First-principles data

PBEsol predicts that substitutional Cd on the Si site (CdSi) in zinc blende Ge₀.₅Si₀.₅ (ordered host, defect in charge state -2) has a distance from Cd to Ge (the 4 nearest Ge) of 2.50 Å and a stretching force constant between Cd and Ge (the 4 nearest Ge) of 7.0 eV/Å².
PBEsol on r2SCAN+rVV10 geometries gives a freestanding (111)-oriented ZrO₂ thin film 6 cation layers thick, cut from the ferroelectric orthorhombic Pca2_1 phase (polar axis c, with 1 × (OH⁻ added on the positive face and H⁺ added on the negative face), doped with 1 Ti for Zr per 46 Å² cell, dopants in the outermost cation layer at the polarization's negative face) (remark: not checked against measurements; sensitive to the arrangement of H) a change on doping in the vacuum-level step (polarization's positive face minus polarization's negative face) of -0.11 eV.
r2SCAN+rVV10 predicts that the reaction Se (adatom) + Si (top layer) → Se (top layer) + Si (adatom) (an adatom's exchange into the top layer) on clean Si₀.₇₅Ge₀.₂₅(001)-(2×1) at the in-plane lattice constant of Si (−1.0% strain) (slab model with a 2.36 nm² lateral cell) (remark: not checked against measurements; a bare dimer is flat rather than buckled in some state; one random arrangement of the alloy) has a reaction energy of 0.40 eV.
HSE06 gives Li on Ga's site next to O on N's site in wurtzite GaN in P63mc (charge 0, spin 1/2, about Cs symmetry, nucleus: N with 4 Ga at 1.95 Å, 3.0 Å from the atom with the most spin) a principal ¹⁴N hyperfine value (smallest in size) of 1.12 MHz, a principal ¹⁴N hyperfine value (middle in size) of 1.17 MHz, a principal ¹⁴N hyperfine value (largest in size) of 8.99 MHz and a core-polarization part of the isotropic ¹⁴N hyperfine coupling of -2.52 MHz.
r2SCAN (VASP) gives S substituting for Ag at the (111) coherent twin boundary in silver in Fm-3m (with respect to the same site in the bulk) (remark: not checked against measurements) a site energy (0.0 Å from the fault's middle, in hexagonal stacking) of -0.024 eV, a site energy (2.4 Å from the fault's middle, in cubic stacking) of -0.024 eV and a site energy (4.8 Å from the fault's middle, in cubic stacking) of -0.001 eV.
r2SCAN on HSE06 geometries gives the C-S pair (CO–SO) in monoclinic hafnium oxide (q = -1, S = 1/2, 4-fold and 3-fold coordinated O sites with mean Hf–O distances of 2.20 and 2.08 Å, approximate C1 symmetry) (remark: this charge is never the stable one) a net spin on all the C atoms of 0.49 electrons, a net spin on all the Hf atoms of 0.19 electrons, a net spin on all the O atoms of 0.10 electrons and a net spin on all the S atoms of 0.21 electrons.
PBE0-D3(BJ)//ωB97X-D3(BJ) predicts that gaseous Mn(NH2)(CO)3 (name: amidotricarbonylmanganese) (remark: not checked against measurements; a ground state's spin is unsure) has an adiabatic ionization energy of 7.13 eV.
r2SCAN on r2SCAN+rVV10 geometries gives an N atom (in C6H16N2Zr; bonded to 2 C and Zr; one of 2 alike) of the adsorbed product of the step O-H* + O-Zr(NEtMe)3* → (O)2Zr(NEtMe)2* + HNEtMe (earlier: Zr(NEtMe)4 binds at O-H and loses NEtMe as HNEtMe) on SiO₂ (amorphous, 4.1 surface OH per nm²) (at a coverage of 0.69/nm²) (remark: one small patch, and a learned potential made the glass; the surface is metastable, as it has a lower form; the product may have lower forms) a Bader charge of N (ground state) of -1.28 e, a Bader charge of N (with the core hole, counting its charge) of -1.20 e, an adsorbate's gain of Bader electrons with the core hole (which overstates the charge transfer) of 0.15 and a range of the initial-state N 1s shifts over the like atoms (highest less lowest) of 0.16 eV.
PBEsol + Landauer transport gives hydrogen at a Σ7 (321)[-111] symmetrical tilt grain boundary in face-centered cubic iridium (interstitial solute, areal density 3.62 nm⁻²) (remark: the same calculation in r2SCAN missed its lab check on pure metals' clean boundaries; may not be converged) a specific resistance added to the clean boundary's of -0.048 fΩ m², a specific resistance of 0.676 fΩ m², a mean electron reflection probability of 57.7 % and a Landauer conductance per area of 0.8539 ×10¹⁵ S/m².
r2SCAN on r2SCAN+rVV10 geometries predicts that a surface O atom (bonded to 3 Zn, and to Zn of the adsorbate; level with the adsorbate-free surface's top heavy atom) beside the adsorbed product of the step ZnEt2 → ZnEt* + Et* on bare w-ZnO(10-10) (at a coverage of 0.75/nm²) (remark: the product may have lower forms) has a Bader charge of O (ground state) of -1.26 e and a Bader charge of O (with the core hole, counting its charge) of -0.80 e.
RPBE//rev-vdW-DF2 gives the reaction Zr(N(CH3)2)3Cp(g) + Si2H6(g) → ZrSi2(s) + 3 CH3NCH2(g) + 5/2 C2H4(g) + 2 H2(g) (remark: this method missed its lab check, putting depositions too far uphill) an electronic reaction energy of 2.59 eV, a reaction free energy with each gas at 1 bar (200 °C) of -1.39 eV, a reaction free energy with each gas at 1 bar (300 °C) of -2.16 eV and a reaction free energy with each gas at 1 bar (400 °C) of -2.93 eV.
optB88-vdW//rev-vdW-DF2 predicts that N₂ on O-precovered Ru(0001) (9.8 O/nm²) (slab area 1.02 × 10⁻¹⁴ cm² per cell) (remark: the same calculation in rev-vdW-DF2 missed its lab check on clean surfaces) has an adsorption energy (negative if bound) of -0.56 eV and a change in adsorption energy from the clean surface (positive if weaker) of 0.17 eV.
HSE06-D3(BJ)//r2SCAN+rVV10 gives the reaction SiHCl* → Si* + HCl(g) (elimination from an adsorbed fragment; the group's Cl leaves with one of its own H atoms) bridging the two atoms of one dimer (Si and Si) on otherwise unpassivated Si(001)-(2×1) (slab model with a 2.36 nm² lateral cell) (remark: not checked against measurements; a structure isn't fully relaxed; the path was followed in a higher electronic state; the products lie above the transition state; the saddle covers only part of the step) an activation barrier of 0.82 eV.
PBEsol on r2SCAN+rVV10 geometries gives a free-standing (100) film of 6 cation layers cut from polar orthorhombic (Pca21) ZrO2 (polar axis c, 1×2 cell, bare, doped with 1 N for O and 1 F for O per 51 Å² cell, dopants in the second cation layer) (remark: not checked against measurements; the doped film is only metastable) a solution energy (taking up HF and NH3 and giving off H2O) of 1.642 eV per N and a change on doping in the vacuum-level step (face near the dopants minus far face) of -0.30 eV.
binary-encounter-Bethe (BEB) theory on G0W0 levels//ωB97X-D3(BJ) gives gaseous RuCpCl(CO) (name: carbonylchloro(cyclopentadienyl)ruthenium) (remark: not checked against measurements) a total electron-impact ionization cross section at 10 eV of 0.628 Å², a total electron-impact ionization cross section at 12 eV of 2.06 Å², a total electron-impact ionization cross section at 15 eV of 4.79 Å², a total electron-impact ionization cross section at 20 eV of 9.85 Å², a total electron-impact ionization cross section at 30 eV of 17.2 Å² and a total electron-impact ionization cross section at 50 eV of 23.1 Å².
r2SCAN on HSE06 geometries gives the Cl-Ti pair (ClC–TiSi) in 4H-silicon carbide in P6₃mc (4H polytype, charge +2, spin 1/2, on the quasi-cubic site of C and the quasi-cubic site of Si, about Cs symmetry, nucleus: Si with 3 C at 1.82 to 1.83 Å and 1 Cl at 2.28 Å, 3.9 Å from the atom with the most spin, mean of 2 alike) (remark: the isotropic part lacks core polarization) an isotropic ²⁹Si hyperfine coupling a of -15.1 MHz and an axial ²⁹Si hyperfine coupling b (A∥ = a + 2b) of -1.63 MHz.
rev-vdW-DF2 predicts that the band of the antisymmetric Si-C stretch of CH3 bonded to Si (mixed with the Al-O stretch of OH bonded to two Al; rock of CH3 bonded to Si; 2 modes per cell) at the reacting site before the step O-SiMe3* + TiCl4 → O-TiCl3* + SiMe3Cl (earlier: SiMe3(NMe2) binds at O-H and loses NMe2 as HNMe2) on hydroxylated α-Al₂O₃(0001) surface with 15.3 bridging OH groups per nm² (computational cell 1.4 nm² in area) has a mean length of the stretching bonds of 1.893 Å.
r²SCAN predicts that one O atom captured by the Nb monovacancy in niobium nitride in P-6m2 (O coordinated by 2 Nb and 4 N) (remark: rough, from a coarse k-mesh) has a relaxation volume of 1.3 Å³.
HSE06 (partly with r2SCAN force constants) + T-matrix and Boltzmann transport predicts that substitutional B on the O site (BO) in magnesium oxide (defect conc. 1E20/cm³, zero charge, 3 unpaired e⁻) (remark: the same calculation in r2SCAN missed its lab check; leaves out scattering by the defect's spin or reorientation) has a lattice thermal conductivity at 300 K (with only the defect's mass change) of 54.5 W/(m K) and a lattice thermal conductivity at 300 K (with only the defect's force-constant change) of 46.9 W/(m K).
PBEsol on rescaled r2SCAN geometries gives AuAl2 in Fm-3m (remark: not checked against measurements) a bulk ballistic conductance per area at 300 K (along [001]) of 0.742 ×10¹⁵ S/m².
HSE06 on r2SCAN geometries gives an O atom (bonded to 3 In; 3.99 Å from the defect) at an O vacancy holding one H (charge -1; as H on metal; the missing O was bonded to 3 In; nearest metals In at 1.8 Å, In at 2.1 Å, In at 2.7 Å, In at 3.5 Å and In at 3.6 Å) in amorphous In-Zn mixed oxide with a molar In-to-Zn ratio of 2:1 (remark: such values missed their lab check; a learned potential made the glass; it may ionize in a larger cell; metals trap two of the electrons, and in HSE06 such forms are almost never as stable as charge +1) a quadrupole coupling C_Q of ¹⁷O of 3.87 MHz.
RPBE on rescaled r2SCAN geometries predicts that an extra F atom in amorphous W36Si14N50 (in one cell, at the highest saddle of the easiest endless path, with nearby atoms W 2.11, N 2.20, N 2.25, W 2.29, N 2.30, W 2.48 Å away, without zero-point energy) (remark: not checked against measurements; an unconverged hop may be higher; for H in metallic glasses such barriers are mostly above the measured ones; a learned potential made the glass) has an activation energy of permeation (per atom, from F2 gas) of 0.00 eV.
RPBE on rescaled PBEsol geometries gives cleavage fracture on a (100) plane decorated with Sb_Fe substitutional defects in iron in Im-3m (Sb areal density 3.22 nm⁻², i.e. 1 per 4 in-plane primitive cells, uncharged cell, interlayer spacing 1.39 Å at the cut) (remark: not checked against measurements) a change in the rigid work of separation per Sb atom (from the pure crystal's) of -1.84 eV, a peak traction (in rigid separation, estimated at PBEsol's peak opening) of 24.8 GPa and a relative change in the peak traction (from the pure crystal's, estimated at PBEsol's peak opening) of -17.9 %.
transition-state theory on r2SCAN on r2SCAN+rVV10 geometries predicts that one Ne atom in Al₂SiO₅ with an amorphous structure (remark: not checked against measurements; a learned potential made the glass; uncertain by an order of magnitude or more; a real film may be far more permeable) has a log10 of the permeability in mol/(m s Pa) (dilute gas, 25 °C, median over 5 cells) of -43.8, a log10 of the permeability in mol/(m s Pa) (dilute gas, 200 °C, median over 5 cells) of -32.8, a log10 of the permeability in mol/(m s Pa) (dilute gas, 400 °C, median over 5 cells) of -27.2 and a log10 of the permeability in mol/(m s Pa) (dilute gas, 900 °C, median over 5 cells) of -21.6.
HSE06 gives As_Si–H near the interface of HfO₂/SiO₂ on Si₀.₇₅Ge₀.₂₅(001) biaxially strained to Si (depth 3.1 Å in Si₀.₇₅Ge₀.₂₅ from interface 1, upper Si₀.₇₅Ge₀.₂₅(001)/SiO₂ interface) (remark: one site in one model; the passivant doesn't stay bonded at the defect) a net spin moment (charge state +2) of 0.00 μB.
PBEsol gives randomly distributed F_Rh substitutional defects in rhodium aluminide in Pm-3m (Rh-site fraction 24%, overall site fraction 11.8/100) (remark: the lattice partly rebuilt itself on relaxing) a typical distance from F to the nearest F of 2.35 Å, a typical distance from F to the nearest Rh of 2.77 Å, a typical distance from F to the nearest Al of 1.89 Å, a typical distance from Rh to the nearest Rh of 2.91 Å, a typical distance from Rh to the nearest Al of 2.51 Å and a typical distance from Al to the nearest Al of 2.88 Å.
HSE06 gives an O vacancy with added H near the interface of SiO₂ on the polar faces of 4H-SiC (5.0 Å deep in amorphous SiO₂ measured from interface 1, SiO₂ on the (0001) Si face of 4H-SiC) (remark: one site in one model) a net spin moment (charge state +1) of 0.00 μB, a length of the H atom's shortest bond, to Si (charge state +1) of 1.678 Å and an intrinsic atomic orbital (IAO) charge of the H atom (charge state +1) of -0.27 e.
r²SCAN predicts that Hf in P63/mmc (in tension along [10-10], other stresses relaxed) has a distance between the Hf-Hf neighbours that the load stretches most (at 0% tensile strain) of 3.194 Å, a distance between the Hf-Hf neighbours that the load stretches most (at 1% tensile strain) of 3.216 Å, a distance between the Hf-Hf neighbours that the load stretches most (at 2.5% tensile strain) of 3.249 Å and a distance between the Hf-Hf neighbours that the load stretches most (at 5% tensile strain) of 3.305 Å.
ωB97M-V//ωB97X-D3(BJ) predicts that the reactant complex of the gas-phase oxidative addition Cu(acac) + CH3CH2I → Cu(C2H5)(acac)I (singlet; acac: acetylacetonate) (remark: not checked against measurements) has an enthalpy at 298 K relative to the separated reactants of -87.4 kJ/mol.
LAK on r2SCAN geometries predicts that an O atom (bonded to 3 In and 1 Ga; 2.94 Å from the defect) at an O vacancy holding one H (charge +1; as H on metal; the missing O was bonded to 4 In; nearest metals In at 2.0 Å, In at 2.2 Å, In at 2.4 Å, In at 2.6 Å and In at 3.3 Å) in amorphous In-Ga oxide (In:Ga = 3:1) (remark: such values missed their lab check; a learned potential made the glass) has a quadrupole coupling C_Q of ¹⁷O of -0.66 MHz.
r²SCAN predicts that ZnSe in F-43m (in shear on (111) along [1-10], other stresses relaxed) has a distance between the Zn-Se neighbours that the load stretches most (at 17.5% shear strain) of 2.480 Å, a distance between the Zn-Se neighbours that the load stretches most (at 21% shear strain) of 2.490 Å, a distance between the Zn-Se neighbours that the load stretches most (at 24.5% shear strain) of 2.502 Å, a distance between the Zn-Se neighbours that the load stretches most (at 28% shear strain) of 2.515 Å, a distance between the Zn-Se neighbours that the load stretches most (at 31.5% shear strain) of 2.530 Å and a distance between the Zn-Se neighbours that the load stretches most (at 35% shear strain) of 2.547 Å.
HSE06 predicts that the Al-Mo pair (AlIn–MoIn) in bixbyite indium oxide (charge +1, spin 1, on the In site with 6 O at a mean 2.18 Å and the In site with 6 O at a mean 2.19 Å, about C1 symmetry, nucleus: Al with 6 O at 1.94 to 2.15 Å, part of the defect, 3.3 Å from the atom with the most spin) (remark: the isotropic part lacks core polarization) has an isotropic ²⁷Al hyperfine coupling a of 11.8 MHz and an axial ²⁷Al hyperfine coupling b (A∥ = a + 2b) of 0.81 MHz.